compound, symmetry, case, method, remark, result
the reaction MoHCp(CO)3* → MoH(CO)3* + (Cp)* on Mo(110) precovered with 11.4 O per nm², -, 1.75 nm² cell, rev-vdW-DF2, "this method missed its lab check on clean surfaces' barriers; the layer has a lower arrangement that the search missed; the barrier may be far too high, as the path may not begin at the reactant's lowest pose; the layer rearranges into a higher form than its reference, and a lower one may exist; DFT didn't follow the whole path; the clean surface's value is doubtful", "ΔEa,app (covered − clean), with gas-phase reference states 4.35 eV"
"Mg/Mo co-doped zinc-blende GaN (12.5% Mg and 4.17% Mo, as fractions of cation sites)", -, "0 GPa, Ga40Mg6Mo2N48 quasirandom supercell, single configuration", r2SCAN, not checked against measurements, cell parameter a 4.539 Å
gaseous BCl(AsH3), -, name: (arsine)chloroboron, binary-encounter-Bethe (BEB) theory on G0W0 levels//ωB97X-D3(BJ), this method missed its lab check, σ_max (total electron-impact ionization) 11.0 Å²
"one extra water molecule, undissociated or as two hydroxyl groups, in amorphous Ga-Zn oxide with Ga:Zn = 1:2", -, "at a site beside a void where it rests at charge 0 as two hydroxyls, with O bonded to Ga at 1.90 Å, Zn at 2.03 Å, Zn at 2.44 Å, and O bonded to Zn at 1.99 Å, Zn at 2.05 Å, Zn at 2.36 Å, Fermi level at the conduction band minimum, against water vapour", r2SCAN, "a learned potential made the glass; not checked against measurements, and a related check on crystals missed; without dispersion; one site in one model", formation energy of the defect in the 0 charge state -0.90 eV
amorphous In-Ga-O with In:Ga = 2:1, -, "O atom (bonded to 1 In and 2 Ga; 3.44 Å from the defect) at interstitial H (charge +1; as a hydroxyl; nearest metals In at 2.6 Å, In at 2.8 Å, In at 2.8 Å, Ga at 3.3 Å and In at 3.6 Å)", r2SCAN, such values missed their lab check; a learned potential made the glass, ¹⁷O quadrupole coupling constant (C_Q) 5.67 MHz; EFG tensor asymmetry 0.69
amorphous SiBCN network in which 8% of the atoms are hydrogen (simulation cell Si28B24N54C8H10), -, "reaction B-C + CH3OH → B-OCH3 + H-C of one molecule with one B-C bond, at one B–C bond (1.64 Å) chosen for its low-lying transition state, where the attacked B has 1 N and 2 C neighbors and the leaving C has 2 B and 2 Si, at 91°, 117° and 121° to the bond", PBE0-D3(BJ) on r2SCAN+rVV10 geometries, the glass is a bond-switching model; this glass's gap and easiest reactions may be those of defects; the molecule splits at another bond first, computed cell bandgap at the Γ point after the reaction 3.74 eV
α-cristobalite SiO2(101) slab with single (Q3) silanols at a coverage of 4.9 nm⁻², -, "Sb atom (in C6H18ClSb2Si2; bonded to Cl and Sb, and to O of the surface) of the adsorbed product of the step O-SbCl2* + Sb(SiMe3)3 → O-SbCl(Sb(SiMe3)2)* + SiMe3Cl (earlier: SbCl3 binds at O-H and loses Cl as HCl), areal coverage of 0.61 per square nanometer", r2SCAN on r2SCAN+rVV10 geometries, the product may have lower forms, atoms-in-molecules (AIM) charge on Sb in the ground state 1.32 e
Ruddlesden-Popper Sr5Ti4O13 with 1 Al for Ti and 1 Nb for Ti in 2 formula units, -, "lowest arrangement found, stress-free, space group C2, the ideal Ruddlesden-Popper cell's axes a ≤ b", r2SCAN+rVV10, this method missed its lab check, soft-mode frequency (E ∥ a) 97 cm^-1; b-axis soft-mode frequency 96 cm^-1; frequency of the soft mode polarized along c 171 cm^-1; Δε_soft/ε_ion along a 0.26; Δε_soft/ε_ion along b 0.25; c-axis soft-mode contribution normalized to the c-axis ionic dielectric constant 0.20
In2O3 (Ia-3) with Tl on 1.56% of the In sites (4.8×10²⁰ cm⁻³), -, "periodic array of neutral dopants, site beside 6 O, at the undoped r2SCAN lattice, site symmetry 2, no spin-orbit coupling", r2SCAN, "not checked against measurements; another form is close in energy, and other methods may prefer it", number of free carriers per dopant atom in the host bands 0.00
TaN, "P-6m2, hexagonal", "WC-type crystal, [0001] shear loading on (11-20), cell otherwise free to relax", PBEsol, not checked against measurements; in r2SCAN an instability sets in before the peak, engineering shear strain γ at the ideal shear strength 23 %
TiN(111) terminated by a full NH layer at the next N lattice sites, -, "reaction N-TiBr3* + NH3 → N-TiBr2(NH2)* + HBr (co-reactant's ligand exchange; following N-H* + TiBr4 → N-TiBr3* + HBr; the grafted Ti is bonded to one N and two NH of the surface), A = 0.93 nm² per surface cell", r2SCAN+rVV10, this method missed its lab check on barriers; a higher saddle may lie on the way; a lower path may exist, "transition-state energy relative to the adsorbed state 1.73 eV; saddle-point energy relative to the separated reactants 1.03 eV; reverse barrier from the adsorbed products 0.09 eV; overall barrier height, largest energy difference between any state and a later, higher one, counting desorption 1.93 eV"
Si(110) slab with H atoms on the remaining surface sites, -, "band of the wag of SiH2 bonded to C and Ge (mixed with the rock of CH3 bonded to Si; Si-C stretch of CH3 bonded to Si; one mode per cell) at the reacting site after the step SiH3CH3(g) → SiH2CH3* + H* (at two bonded surface atoms (bare Ge and bare Ge)), in-plane cell area of 1.3 nm²", PBEsol, not checked against measurements; the product may have lower forms, out-of-plane IR intensity per cell 11 km/mol
monoclinic HfO2(010) between Pt(111) electrodes, -, O atom (bonded to 1 Si at 1.75 Å and 3 Hf at 2.17 to 2.35 Å; bonded to the added Si; 4.1 Å into the monoclinic HfO2(010) from the electrode's outer plane) at Si on Hf's site (3.2 Å into the monoclinic HfO2(010) from the electrode's outer plane) in a stack, PBEsol ΔSCF on r2SCAN geometries, atoms' shifts narrowly missed their lab check; one small model of the interface; atoms move off their sites; the oxide's binding energies are probably too high, "O 1s BE (vs. EF, calibrated to one measured line) 531.44 eV"
zircon (ZrSiO4), -, "pair made of an Al dopant on a Si site and a vacancy on the O sublattice (AlSi–VO), charge 0, spin 1/2, about Cs symmetry, nucleus: Zr with 7 O at 2.07 to 2.25 Å, 3.69 Å from the atom with the most spin", r2SCAN on HSE06 geometries, the isotropic part lacks core polarization; in a test radical the isotropic part was over 25% off the all-electron value, anisotropic component (A∥ − A_iso)/2 of the ⁹¹Zr hyperfine tensor -9.70 MHz
amorphous InGaZnO4, -, "O atom (bonded to 1 In, 2 Ga and 1 Zn; 3.01 Å from the defect) at an O vacancy with one H 2.7 Å away (charge -1; as H on metal; the missing O was bonded to 1 In and 3 Zn; the metals nearest to the vacant site are In at 1.4 Å, Zn at 2.2 Å, Zn at 2.4 Å, Zn at 3.0 Å and In at 3.2 Å)", r2SCAN, "such values missed their lab check; a learned potential made the glass; metals trap two of the electrons, and in HSE06 such forms are almost never as stable as charge +1; includes a lasting rearrangement of the glass", ¹⁷O quadrupole coupling constant (C_Q) -1.46 MHz; EFG tensor asymmetry 0.82
H2O* → OH* + H* on Ir(100), -, -, optB88-vdW//rev-vdW-DF2, the same calculation in rev-vdW-DF2 missed its lab check, "barrier height from the adsorbed reactant to the transition state 0.71 eV; Ea,app (from the gas-phase reactant) 0.15 eV"
AlIr, "Pm-3m, cubic", migration of the He interstitial, RPBE + harmonic transition-state theory on rescaled r2SCAN geometries and vibrations, "not checked against measurements; the real crystal is probably full of vacancies, unlike this ideal one; most of the impurity would be trapped at vacancies, so a measured diffusivity would be lower", log10 of the diffusion coefficient in m²/s at 100 °C -17.3; log10 of the diffusion coefficient in m²/s at 400 °C -12.3; log10 of the diffusion coefficient in m²/s at 800 °C -10.0; activation energy for diffusion from the Arrhenius slope at 400 °C 0.84 eV; log10 of the diffusion pre-exponential factor D0 (m²/s) at 400 °C -6.0
2H-AlN, -, "pair made of a Zr dopant on an Al site and the N self-interstitial (Zr_Al–N_i), charge -1, spin 1/2, about C1 symmetry, nucleus: Al with 4 N at 1.78 to 1.92 Å, 1.78 Å from the atom with the most spin", r2SCAN on HSE06 geometries, this charge is never the stable one, ²⁷Al CQ 9.32 MHz; integrated spin magnetization in the atom's Voronoi volume 0.009 electrons
otherwise H-terminated Ge(001)-(2×1), -, "reaction SiH2CH3* + H* → SiH2* + CH4(g) (elimination from an adsorbed fragment; the group's CH3 leaves with the other site's H) at neighbouring atoms of two dimers in one row (Ge-SiH2CH3 and Ge-H), A = 2.56 nm² per surface cell", rev-vdW-DF2//r2SCAN+rVV10, "not checked against measurements; a lower path may exist; a spin crossing wasn't calculated; a state with two lone dangling bonds may have a lower, spin-polarized form", reaction barrier 2.24 eV
BN, "F-43m, cubic", "knocked-on nitrogen atom, PKA coordinated by 4 B, 184-atom supercell, 0 K, recoil about 3° off [110] and 33° from the direction to a bonded neighbor, impact parameter 0.1 Å with the N atom 2.5 Å ahead, single trajectory, PKA energy 29.7 eV", r2SCAN molecular dynamics, -, distance between the recoiling atom and its original site 26.81 fs into the recoil 2.21 Å; distance between the recoiling atom and its original site 38.47 fs into the recoil 2.40 Å; distance between the recoiling atom and its original site 57.71 fs into the recoil 2.39 Å; distance between the recoiling atom and its original site 86.52 fs into the recoil 2.13 Å; distance between the recoiling atom and its original site 131.61 fs into the recoil 2.31 Å
solid Gd(hmds)(C5Me5)2, -, "molecular crystal, sp. gr. P-3, Z(primitive) = 6, assumed isotypic with the La analogue", r2SCAN-D4//rev-vdW-DF2, the same calculation in rev-vdW-DF2 missed its lab check on differences between like compounds, static sublimation energy without vibrational contributions 128.1 kJ mol⁻¹; ΔH_sub(298 K) estimated as ΔE_static − 2RT 123.2 kJ mol⁻¹; van der Waals (D4) contribution to the static-lattice sublimation energy 95.7 kJ mol⁻¹
Cl transfer to the surface (Al(CH3)2Cl* → Al(CH3)2* + Cl*) on the Al-terminated Al3Ti(110) slab with a preadsorbed Br layer of 8.6 atoms nm⁻², -, in-plane cell area 1.4 nm², harmonic transition-state theory on RPBE//rev-vdW-DF2, "the surface itself rearranges; the layer rearranges into a lower form than its reference; the layer has a lower arrangement that the search missed; counts from the reactant's rearranged layer; the top may be too high, as its layer is in a higher form than the reactant's; may include a further rebuilding of the surface; may be too fast, as any rise to the separated fragments isn't counted; the reactant is unbound in this method, so this means little", log10 of the forward rate constant in s⁻¹ at 200 °C -8.0; log10 of the forward rate constant in s⁻¹ at 300 °C -4.6; log10 of the forward rate constant in s⁻¹ at 400 °C -2.3
monoclinic Ga2O3, -, "Pd dopant on a Ga site (PdGa), 6-fold O-coordinated Ga site, mean distance 2.00 Å, total magnetic moment 1 μB for q = 0 and 2 μB for q = -1", DD-r2SCAN, "such barriers missed their lab check, and real ones can be far lower", classical electron capture barrier at charge 0 from the configuration coordinate diagram 0.07 eV; Marcus activation energy for electron capture by the defect in charge state 0 0.09 eV
amorphous oxide with a metal composition of In:Ga:Zn = 1:3:2, -, "O atom (bonded to 1 In, 2 Ga and 1 Zn at 1.85 to 2.42 Å), melt-quench model no. 8, without defects", LAK on r2SCAN geometries, such values missed their lab check; a learned potential made the glass, ¹⁷O quadrupole coupling constant (C_Q) 2.76 MHz
monoclinic HfO2, P21/c, "In on Hf's site next to Ta on Hf's site, charge +1, spin 1/2, about C1 symmetry, nucleus: Hf with 7 O at 2.03 to 2.20 Å, 2.14 Å from the atom with the most spin", r2SCAN on HSE06 geometries, the isotropic part lacks core polarization, isotropic component of the ¹⁷⁷Hf hyperfine tensor -17.9 MHz; ¹⁷⁷Hf anisotropic hyperfine parameter b (A∥ = a + 2b) -0.65 MHz
Ti3SiC2, "P63/mmc, hexagonal", "Rh diffusion by exchange with a vacancy, occupying the Si lattice site, associated with a missing Si atom", optB86b-vdW on r2SCAN geometries, the same calculation in r2SCAN missed its lab check; a lower path may be missing; diffusion in real samples may be far faster, equilibrium-vacancy diffusion activation energy with μ_Si set to bulk Si 3.07 eV
"H-terminated diamond(100)-(2×1), one H per dimer atom", -, "etch step (*C)2(*CH)CH + HF(g) → (*C)2(*CH)CF + H2(g) (HF replacing H), simulation cell of 1.01 nm²", r2SCAN+rVV10, this method missed its lab check on barriers, intrinsic activation barrier (referenced to the adsorbed reactants) 3.92 eV; relative TS energy (separated reactants = 0) 3.74 eV; reverse barrier from the adsorbed products 3.15 eV; overall activation barrier including desorption (largest uphill energy difference from any state to a later one) 3.92 eV
alpha-Al2O3, R-3c, "interstitial Ag, charge +2, spin 1/2, about Ci symmetry, nucleus: O with 4 Al at 1.92 to 2.10 Å and 1 Ag at 2.07 Å, 2.07 Å from the atom with the most spin, mean of 4 alike", DD-PBE0 on HSE06 geometries, -, isotropic ¹⁷O HFCC -42.5 MHz; ¹⁷O anisotropic HFCC A_aniso (A∥ = A_iso + 2A_aniso) -24.1 MHz; integrated spin magnetization in the atom's Voronoi volume 0.131 electrons
layer of (001)-oriented m-HfO2 with an amorphous SiO2 underlayer, -, O atom (bonded to 3 Hf at 2.02 to 2.07 Å; 2.3 Å from the defect's centre; 6.0 Å into the monoclinic HfO2 from the interface) at interstitial H (charge -1; 4.5 Å into the monoclinic HfO2 from the interface) in a stack, r2SCAN ΔSCF on HSE06 geometries, atoms' shifts narrowly missed their lab check; one small model of the interface, O 1s BE shift vs. the same atom without the defect -0.18 eV
layered hexagonal (held flat) AlN with Si on 6.25% of the cation sites and compensating vacancies on 2.08% of the cation sites, -, "clamped to the wurtzite phase's (0001) plane at +1% biaxial strain, one quasi-random Al44Si3N48 cell", HSE06 on r2SCAN+rVV10 geometries, not checked against measurements, energy referenced to the wurtzite film 335.1 meV per formula unit
reaction Pt(CH3)3(Cp)* → Pt(CH3)2(Cp)* + CH3* on Si-terminated PtSi(011) (axes b < a < c) precovered with 15.8 Si per nm², -, in-plane cell area 1.58 nm², harmonic transition-state theory on RPBE//rev-vdW-DF2, "the surface itself rearranges; the search may have missed a lower arrangement of the layer; may be too fast, as any rise to the separated fragments isn't counted", log10 of the fraction of gas-phase collisions with the surface that lead to reaction at 300 °C -13.9
Cl/Si0.5Ge0.5(100)-(2×1) at a coverage of one Cl on each dimer atom, -, "etch step H(g) → H (on the site's neighbour Si), with the surface's Ge-Si parted (the first reaction of H• near the Ge-Si back bond of (*Si)2(*SiCl)GeCl), near the site: one Si that starts bonded to Si at 2.34, Ge at 2.39, Ge at 2.40 and Ge at 2.40 Å, 1.22 nm² cell", r2SCAN+rVV10, this method missed its lab check on barriers; another bond may react more easily; one random arrangement of the alloy; semilocal DFT tends to lower or remove radicals' barriers; the saddle may be that of another motion, "intrinsic activation barrier (referenced to the adsorbed reactants) 0.01 eV; relative TS energy (separated reactants = 0) -0.07 eV; backward activation energy Ea,b 1.14 eV; overall forward barrier (maximum energy rise between any two states in reaction order) 0.01 eV"